| crystal | case | theory | remark | initial-state O 1s binding energy relative to the average for oxygen in the defect-free film [eV] | initial-state contribution to the O 1s binding energy shift, referenced to the same atom with no defect present [eV] |
|---|---|---|---|---|---|
| amorphous InGaZnO4 (cooled at 270 K/ps) | O atom (bonded to 3 In and 1 Ga; 3.53 Å from the defect) at an O vacancy (charge 0; the missing O was bonded to 1 In, 1 Ga and 1 Zn; nearest metals Zn at 1.3 Å, Ga at 2.0 Å, In at 2.4 Å, Ga at 3.2 Å and Ga at 3.5 Å) | DFT (r2SCAN) | not checked against measurements; a learned potential made the glass; with the core hole its sign may differ | 0.06 | 0.04 |